We ran r2SCAN on the (105) surface of intermetallic MnCo5Ga4 in P4/mmm, #123 and found that its WF is 4.52 eV. We ran PBEsol on the lanthanum nickel oxide LaNiO3 in R-3c, #167 (remark: the magnetic order is undecided) and found that its total magnetic moment per atom is 0.03 μB/atom. We ran B3LYP on Ag2AlBS4 in I-4 and found that its theoretical minimum direct band gap is 3.59 eV, its theoretical SOC-corrected band gap is 3.38 eV, its density ρ is 4.05 g/cm³ and its decomposition energy ΔE_d (compound minus competing phases) is 84 meV per atom. When the (001) surface of Ti4WIr3 in I4/mmm is calculated with r2SCAN, the surface formation energy is 2.53 J/m^2. We ran r2SCAN on K2MnAs2 in Ibam and found that its volume per atom is 30.1 Å³/atom. We ran r2SCAN on a neutral indium monovacancy in rubidium indium telluride RbInTe2 in I4/mcm, #140 and found that its change in net spin moment caused by a single vacancy is 1 μ_B. When the strontium cobalt oxide Sr7Co6O19 in P2/c, #13 is calculated with HSE06, the theoretical minimum direct band gap is 2.31 eV. When the (11-20) surface of intermetallic PaZr2 in P-6m2, #187 is calculated with r2SCAN+rVV10, the surface formation energy is 1.94 J/m^2. When Ti3Co4Ga in R-3m is calculated with r2SCAN, the volume per atom is 12.8 Å³/atom. We ran HSE06 on BeCdSn2P4 in I-4 and found that its theoretical minimum direct band gap is 1.59 eV and its theoretical SOC-corrected band gap is 1.56 eV. We ran r2SCAN+U on the lithium nickel cobalt oxide Li4Ni5Co3O16 in Cm, #8 and found that its bulk modulus is 157 GPa. We ran PBEsol on the (103) surface of intermetallic Ta3W2 in I4/mmm, #139 and found that its surface formation energy is 3.28 J/m^2. When Al2SiSe in I-42d, #122 is calculated with HISS, the band gap calculated with HISS is 2.03 eV and the offset of the lowest direct gap above the band gap calculated with HISS is 0.20 eV. We ran r2SCAN+rVV10 on the rubidium mercury selenide Rb4HgSe3 in Cc, #9 and found that its density ρ is 4.39 g/cm³, its decomposition energy ΔE_d (compound minus competing phases) is 42 meV per atom and its cohesive energy is 2.60 eV atom⁻¹. When Ba2Zn in I4/mmm is calculated with vdW-DF3-opt2, the energy barrier for interlayer sliding is 8.50 meV/Å² and the interlayer sliding barrier (at the harder gap if there are two) is 8.50 meV/Å². We ran an optimally tuned hybrid with spin-orbit coupling on Ag2CdSiSeS3 in Pmn21 and found that its theoretical bandgap is 2.38 eV. When an oxygen interstitial in tantalum vanadium carbide TaV5C4 in C2/m, #12 is calculated with r2SCAN, the binding energy (BE) of one additional O atom is 3.58 eV, the volume occupied by a single inserted O atom is 1.5 Å³ and the total magnetic moment of the cell with one extra O atom relative to the pristine cell is 0.05 μ_B. When the titanium vanadium carbide Ti3VC4 in Cmmm, #65 is calculated with PBEsol, the shear modulus of elasticity is 206 GPa and the Young's modulus is 498 GPa. When a rhodium dopant on a silicon site in MgBeSi2P4 in I-4, #82 is calculated with the study of a defect (r2SCAN, along one configuration coordinate), the full width at half maximum of the defect emission at 300 K is 0.25 eV and the Huang–Rhys parameter S of the defect center is 4.6. When the (111) surface of TiGaAl2 in P4/mmm (slab: large) is calculated with RPBE, the H adsorption energy (RPBE) is -0.10 eV, the E_ads of OH (RPBE) is -0.654 eV and the RPBE adsorption energy difference ΔE_H − ΔE_OH is 0.56 eV. We ran RPBE on the (110) surface of intermetallic Ho3Ni6Ga2 in Im-3m, #229 and found that its H adsorption energy (RPBE) is -0.77 eV. We ran HSE06 on Bi4TeS5 in P2_1/m, #11 and found that its theoretical minimum direct band gap is 1.37 eV. We ran r2SCAN on the (112) surface of tetragonal Nb5Ge3 and found that its surface formation energy is 2.02 J/m^2. When silver aluminum telluride in I-42d, #122 is calculated with HSE06 with spin-orbit coupling where it matters, averaged at 300 K, over all directions, the ⟨m_h*⟩ (HSE06) is 0.51 m_0.